Calculated properties

crystal	symmetry	functional	result
PbGeTeSe	Pmn2₁	DFT-HSE06	calculated direct gap E_g^dir 0.78 eV
RbInAs₄	C2	r²SCAN+rVV10	mean atomic volume 31 Å3/atom
ordered PtSe₀.₅S₀.₅	P-4m2	DFT-r2SCAN	bulk modulus 130 GPa
KBa₂CrNbReO₉	P3m1	DFT-r2SCAN	calculated bandgap energy 0.0 eV